Calculated properties

compound, space group, method, result, expt.
ordered Cs0.5Rb0.5SbO3, Fm-3m, PBEsol, Hill shear modulus 100.5 GPa; E_VRH 239.1 GPa; highest Γ-point phonon frequency of the simulation cell 668.4 cm^-1; mixing energy relative to CsSbO3 and RbSbO3 in the Pm-3m structure 6.937 meV/atom; Hill-averaged Poisson ratio 0.189; isotropic aggregate VP 6.219 km s⁻¹, -
Al3V3N8, R3, SevenNet-l3i5 (machine-learned potential), Hill shear modulus 38.46 GPa; E_VRH 105.8 GPa; elastic modulus C11 210.7 GPa; elastic modulus C12 125.5 GPa; elastic modulus C13 103.9 GPa; elastic modulus C33 189.9 GPa, -
CdI2-type Se2Sn, -, PBE+D3(BJ), Hill shear modulus 19.65 GPa; E_VRH 49.50 GPa; elastic modulus C11 102.8 GPa; elastic modulus C12 28.26 GPa; elastic modulus C13 17.79 GPa; elastic modulus C33 31.00 GPa, -
ordered In0.75Ga0.25P, P-43m, PET-MAD-S 1.6+D3(BJ) (machine-learned potential), Hill shear modulus 35.25 GPa; E_VRH 90.58 GPa; mixing energy relative to InP and GaP in the F-43m structure 17.47 meV/atom; Hill-averaged Poisson ratio 0.285; empirical-model Hv 5.323 GPa; isotropic aggregate VP 5.008 km s⁻¹, -
ordered Cd0.6Hg0.4Se0.2Te0.8, I-4m2, PET-OMAD-S+D3(BJ) (machine-learned potential), Hill shear modulus 10.80 GPa; E_VRH 30.13 GPa; elastic modulus C11 67.13 GPa; elastic modulus C12 31.98 GPa; elastic modulus C13 43.73 GPa; elastic modulus C33 54.34 GPa, -
C6Hf2Si3Ti, Cm, PET-MAD-S 1.6+D3(BJ) (machine-learned potential), Hill shear modulus 73.36 GPa; E_VRH 195.2 GPa; highest Γ-point phonon frequency of the simulation cell 812.1 cm^-1; mixing energy relative to HfSiC2 and TiSiC2 in the R3m structure -7.752 meV/atom; Hill-averaged Poisson ratio 0.330; isotropic aggregate VP 6.818 km s⁻¹, -
WMo2S3Se3, Cm, SevenNet-l3i5+D3(BJ) (machine-learned potential), Hill shear modulus 30.09 GPa; E_VRH 77.73 GPa; Hill-averaged Poisson ratio 0.291, -
hafnium zirconium nitride HfZr2N3, Immm, SevenNet-l3i5 (machine-learned potential), Hill shear modulus 122.9 GPa; E_VRH 316.9 GPa; Hill-averaged Poisson ratio 0.289; isotropic aggregate VP 6.696 km s⁻¹; shear sound speed (polycrystalline) 3.644 km s⁻¹; ΘD (elastic) 527.9 K, -
AsBaPPd2, P4/mmm, PET-OMAD-S (machine-learned potential), Hill shear modulus 28.73 GPa; E_VRH 73.94 GPa; elastic modulus C11 133.4 GPa; elastic modulus C12 28.96 GPa; elastic modulus C13 40.67 GPa; elastic modulus C33 61.55 GPa, -
Zr8C3N5, Cmm2, PET-OMAD-S (machine-learned potential), Hill shear modulus 146.6 GPa; E_VRH 363.3 GPa, -
cubic AlSb, -, PBE+D4, Hill shear modulus 29.31 GPa; E_VRH 74.65 GPa; elastic modulus C11 81.67 GPa; elastic modulus C12 41.65 GPa; elastic modulus C44 37.85 GPa; Hill-averaged Poisson ratio 0.274, "shear modulus = 32.5 GPa (isotropic average), Young's modulus = 83 GPa (polycrystal, 298 K), C11 = 89.39 GPa (sphalerite, 300 K, ultrasonic wave propagation), C12 = 43.4 GPa (cubic), C44 = 41.5 GPa (single crystal, 298 K, adiabatic), Poisson's ratio = 0.33 (zincblende)"
ordered Ga0.5Al0.5P0.5Sb0.5, R3m, PET-OMAD-S (machine-learned potential), Hill shear modulus 32.27 GPa; E_VRH 82.60 GPa; elastic modulus C11 110.8 GPa; elastic modulus C12 39.10 GPa; elastic modulus C13 35.72 GPa; elastic modulus C33 120.1 GPa, -
CoIrNi2Si4, P21/m, PET-OMat-S (machine-learned potential), Hill shear modulus 72.62 GPa; E_VRH 191.5 GPa; highest Γ-point phonon frequency of the simulation cell 426.4 cm^-1; Hill-averaged Poisson ratio 0.319; isotropic aggregate VP 5.908 km s⁻¹; shear sound speed (polycrystalline) 3.048 km s⁻¹, -
potassium lithium tin nitride KLiSnN2, P-4m2, PBEsol, Hill shear modulus 20.46 GPa; E_VRH 54.94 GPa; elastic modulus C11 132.8 GPa; elastic modulus C12 35.92 GPa, -
AgInSeTe, Pmm2, PBEsol, Hill shear modulus 13.83 GPa; E_VRH 37.91 GPa; mixing energy relative to AgInTe2 and AgInSe2 in the P-4m2 structure 12.02 meV/atom; Hill-averaged Poisson ratio 0.371; isotropic aggregate VP 3.369 km s⁻¹; shear sound speed (polycrystalline) 1.527 km s⁻¹, -
CeLaO2Te, I4mm, MACE-MPA-0 (machine-learned potential), Hill shear modulus 39.50 GPa; E_VRH 98.20 GPa; elastic modulus C11 135.6 GPa; elastic modulus C12 30.55 GPa; elastic modulus C13 34.59 GPa; elastic modulus C33 105.4 GPa, -
GeSiTaTi, Pmn2_1, PET-OMat-S (machine-learned potential), Hill shear modulus 51.72 GPa; E_VRH 138.1 GPa, -
ordered Zr0.75Ti0.25CoSb, P-43m, PET-OMat-S (machine-learned potential), Hill shear modulus 77.72 GPa; E_VRH 195.3 GPa; highest Γ-point phonon frequency of the simulation cell 259.1 cm^-1; mixing energy relative to TiCoSb and ZrCoSb in the F-43m structure 10.83 meV/atom; Hill-averaged Poisson ratio 0.256; isotropic aggregate VP 5.506 km s⁻¹, -
indium aluminum selenide InAlSe3, Cc, MACE-MPA-0 (machine-learned potential), Hill shear modulus 15.40 GPa; E_VRH 38.33 GPa; highest Γ-point phonon frequency of the simulation cell 374.1 cm^-1; Hill-averaged Poisson ratio 0.244; isotropic aggregate VP 3.213 km s⁻¹; shear sound speed (polycrystalline) 1.869 km s⁻¹, -
titanium vanadium tungsten silicide Ti6V3WSi6, P312, PET-MAD-S 1.6 (machine-learned potential), Hill shear modulus 105.1 GPa; E_VRH 257.5 GPa; highest Γ-point phonon frequency of the simulation cell 429.7 cm^-1; mixing energy relative to Ti3V2Si3 and Ti3W2Si3 in the P63/mcm structure -8.602 meV/atom; Hill-averaged Poisson ratio 0.225; isotropic aggregate VP 7.222 km s⁻¹, -
ordered Hf0.8Ti0.2Se2, C2/m, PET-MAD-S 1.6+D3(BJ) (machine-learned potential), Hill shear modulus 25.30 GPa; E_VRH 61.68 GPa; Hill-averaged Poisson ratio 0.219, -
Ge5SiTa3, C2, PET-OMat-S (machine-learned potential), Hill shear modulus 96.07 GPa; E_VRH 238.9 GPa; Hill-averaged Poisson ratio 0.243; isotropic aggregate VP 5.154 km s⁻¹; shear sound speed (polycrystalline) 3.002 km s⁻¹; ΘD (elastic) 392.1 K, -
ordered Ga0.8Al0.2As0.1P0.3Sb0.6, P1, PET-MAD-S 1.6+D3(BJ) (machine-learned potential), Hill shear modulus 36.55 GPa; E_VRH 91.35 GPa; highest Γ-point phonon frequency of the simulation cell 384.7 cm^-1; mixing energy relative to Ga4AlAs2Sb3 and Ga4AlP2Sb3 in the Cm structure -1.330 meV/atom, -
magnesium cadmium zinc oxide MgCdZnO3, P3m1, SevenNet-0 (machine-learned potential), Hill shear modulus 51.74 GPa; E_VRH 139.9 GPa; elastic modulus C11 237.6 GPa; elastic modulus C12 126.9 GPa; elastic modulus C13 107.7 GPa; elastic modulus C33 259.2 GPa, -